Simulation summary

We ran DFT-PBE on 4H-Ge (relaxed from P63/mmc) and found that its bulk modulus is 59 GPa. Experimentally, Ge (4-coordinated, Fd-3m) has a bulk modulus of 75 GPa.

We ran PET-OMat-S (machine-learned potential) on cubic H3 K1 Sr1 in #221 and found that its lowest optical phonon at the zone centre (negative if imaginary) is -573.8 cm⁻¹.

We ran SCAN on monoclinic ordered In0.625Al0.375N in #12 (biaxial ε_∥ = +1%, (010) plane) and found that its calculated band gap is 1.44 eV.

We ran DFT-PBEsol on monoclinic ordered Mg0.25Zn0.75O in #8 (Cm ordering, 46% unlike pairs) and found that its formation energy is -1.80 eV/atom.

We ran SevenNet-l3i5 (machine-learned potential) on monoclinic ordered Mg0.75Cd0.25O in #8 (at p = 6 GPa) and found that its volume is 12.1 Å³/atom.

We ran DFT-PBE on MgCdS2 in P3m1 and found that its static dielectric constant is 8.1.

When rhombohedral Ga1 In1 O6 Sc2 in #146 is calculated with revPBE, the mean electron effective mass is 0.40 m_e.

We ran DFT-PBE on cubic Ag2 Y1 in #227 and found that its density of states within about 0.2 eV of the Fermi level is 0.852 states/eV per atom.